{"compound": "Pd₃Ni₇", "space_group": "C2/m", "method": "HSE03", "computed band gap [eV]": 0.00}
{"compound": "BiNS2F6", "space_group": "Cmmm", "method": "GW (G0W0 from HSE06)", "computed band gap [eV]": 5.64}